Calculated properties

## 4H-SiC (P63mc), S on C's site next to a vacancy of Si, on the hexagonal site of Si and the quasi-cubic site of C, net spin 1 μB at charge +1 and 2 μB at charge 0
r2SCAN results
remark: the spin is unsure; may be a broken-symmetry spin state; this method missed its lab check
(0/+1) CTL above the VBM: 0.93 eV
(0/+1) CTL below the CBM: 1.68 eV

## α-quartz SiO2 (P3_221, #154), S–H defect pair (S_O–H_i), overall spin moment 1 μB when the defect charge is 0, 0 μB when it is -1, metastable arrangement when it is 0
HISS results
remark: one charge is never the lowest (negative U); this method missed its lab check
(−1/0) CTL above the VBM: 4.87 eV
(−1/0) CTL below the CBM: 4.10 eV